{"formula": "α-cristobalite SiO2(101) with 4.9 single silanols per nm²", "case": "band of the O-H stretch of OH bonded to Hf and Si (one mode per cell) at the reacting site before the step Hf-O-H* + Ti(OMe)4 → Hf-O-Ti(OMe)3* + MeOH (earlier: HfCl4 binds at O-H and loses Cl as HCl, then H2O replaces the grafted group's Cl with OH, releasing HCl (three times)), 1.6 nm² cell", "xc": "DFT-PBEsol", "remark": "such values missed their lab check in r2SCAN+rVV10", "harmonic wavenumber [cm-1]": 3541}